Simulation summary

* monoclinic HfO2 [P21/c], Ca on Hf's site next to Ta on Hf's site, charge 0, spin 1/2, about C1 symmetry, nucleus: Hf with 7 O at 2.03 to 2.23 Å, 3.2 Å from the atom with the most spin: r2SCAN on HSE06 geometries (remark: this charge is never the stable one; the isotropic part lacks core polarization) ¹⁷⁷Hf isotropic hyperfine parameter a_iso -6.77 MHz, axial part (A∥ − A_iso)/2 of the ¹⁷⁷Hf hyperfine tensor -0.29 MHz
* ZrHfO4 [Pc, #7], Al-on-Zr substitution paired with the H interstitial (Al_Zr–H_i), polar orthorhombic phase, Hf and Zr in alternate (001) planes, charge -1, spin 1/2, about C1 symmetry, nucleus: Hf with 7 O at 2.06 to 2.24 Å, 3.45 Å from the atom with the most spin: DD-PBE0 on HSE06 geometries (remark: hardly checked against measurements for such a metal; this charge is never the stable one; the isotropic part lacks core polarization) ¹⁷⁷Hf isotropic hyperfine parameter a_iso 29.5 MHz, axial part (A∥ − A_iso)/2 of the ¹⁷⁷Hf hyperfine tensor -0.76 MHz
* zircon-type HfSiO4, Si antisite on the Hf site paired with an Y-on-Hf substitution (SiHf–YHf), charge -2, spin 1/2, about C1 symmetry, nucleus: Hf with 8 O at 2.03 to 2.31 Å, 3.45 Å from the atom with the most spin: DD-PBE0 on HSE06 geometries (remark: the isotropic part lacks core polarization) ¹⁷⁷Hf isotropic hyperfine parameter a_iso -1.69 MHz, axial part (A∥ − A_iso)/2 of the ¹⁷⁷Hf hyperfine tensor -0.04 MHz
* alpha-Al2O3 [R-3c], Hf on Al's site next to Zn on Al's site, charge +1, spin 1/2, about C1 symmetry, nucleus: Hf with 6 O at 1.99 to 2.09 Å, part of the defect, 3.98 Å from the atom with the most spin: r2SCAN on HSE06 geometries (remark: HSE06, which gave the structure, may spread the hole too far; the isotropic part lacks core polarization) ¹⁷⁷Hf isotropic hyperfine parameter a_iso -4.29 MHz, axial part (A∥ − A_iso)/2 of the ¹⁷⁷Hf hyperfine tensor 0.22 MHz